1. Gd2WO6 (P212121): r²SCAN enthalpy of formation -3.24 eV atom⁻¹ [experiment: Gd2WO6 (C2/c): formation enthalpy -2824 kJ/mol, or -3.252 eV/atom]